Calculated properties

| Crystal | Case | Theory | Remark | Reaction energy (from the separated reactants to the adsorbed products) [eV] |
|---|---|---|---|---|
| clean Ru(0001) | reaction AlMe2(OiPr) → AlMe(OiPr)* + Me* (AlMe2(OiPr) = isopropoxodimethylaluminium) at a full inhibitor layer of bis(dimethylamino)dimethylsilane (bound by SiMe2(NMe2)2 → SiC6H17N2* + ½ H2; 1.9 per nm²), surface cell area 1.57 nm² | r2SCAN+rVV10 | not checked against measurements; the inhibitors move aside, over an unknown barrier | -1.23 |